When NbNi2Al (P6_3/mmc) is calculated with DFT-HSE06, the density of states N(E) averaged over approximately E_F ± 0.2 eV is 0.400 states/eV per atom.
When Ta2W2CN3 (P3m1) is calculated with SCAN, the theoretical electronic band gap is 0.00 eV.
We ran DFT-r2SCAN on Cr3WSb8 (P422) and found that its formation energy per atom is 0.15 eV/atom.
We ran BLYP on HfSeH2 (R3m) (-2.25% biaxial strain in the (0001) plane) and found that its lowest zone-center optical phonon frequency (negative if imaginary) is 162.1 cm-1.
We ran SevenNet-0 (machine-learned potential) on Al7P4Sb3 (R3m) and found that its lowest zone-center optical phonon frequency (negative if imaginary) is 26.25 cm-1.
We ran DFT-r2SCAN on CuPd2In (Fm-3m) and found that its theoretical electronic band gap is 0.00 eV.
When TaCrSiC3 (P3m1) is calculated with PBEsol+SOC, the density of states N(E) averaged over approximately E_F ± 0.2 eV is 0.471 states/eV per atom, the largest on-site spin moment is 1.784 μ_B and the largest magnitude of the atomic orbital moment μ_L is 0.022 μ_B.
We ran DFT-PBEsol on GaAl2BP4 (Amm2) and found that its formation energy per atom is -0.31 eV/atom.